compound & system & functional & remark & result \\
\hline
Si–Si bond rupture on H₂O attack in aqueous medium (silicon represented by the cluster SiH$_2$(SiH$_3$)–SiH$_3$) & no extra explicit waters, [etchant] = 1 mol/L, direct path with no adduct formed & ωB97M-V/C-PCM//B3LYP-D4 & this method missed its lab check & free energy of the pre-reaction complex with respect to the isolated reactants at 25 °C 15.0 kJ mol⁻¹; free energy of the activated complex relative to the isolated reactants, Si-O bond forming as the Si-Si bond breaks with H transfer, 25 °C 179.3 kJ mol⁻¹; ΔG of the product complex vs. separated reactants (25 °C) -48.8 kJ mol⁻¹ \\
Si-Si bond cleavage in SiF$_3$-SiH(SiH$_3$)$_2$ (a cluster model of silicon) by HF in aqueous solution & explicit solvation by 3 further H2O, 1 mol dm⁻³ etchant, by an associative mechanism & r2SCAN-D4/SMD//B3LYP-D4 & this method missed its lab check & free energy of the pre-reaction complex with respect to the isolated reactants at 25 °C 17.7 kJ mol⁻¹; Gibbs free energy of the first transition state (Si-F bond formation and H transfer) relative to the separated reactants at 25 °C 25.3 kJ mol⁻¹; Gibbs energy change from the separated reactants to the first intermediate (adduct) at 25 °C -1.5 kJ mol⁻¹; free energy of the Si–Si cleavage transition state TS2 at 25 °C relative to the reactants at infinite separation 76.1 kJ mol⁻¹; ΔG of the second intermediate vs. separated reactants (bond broken, new group bound to the center, 25 °C) 67.4 kJ mol⁻¹; ΔG of the product complex vs. separated reactants (25 °C) -87.9 kJ mol⁻¹ \\